Formula; Symmetry; Functional; Atomic volume [Å^3/atom]
KAlHf2O6; P4/mmm; DFT (PBEsol); 13.0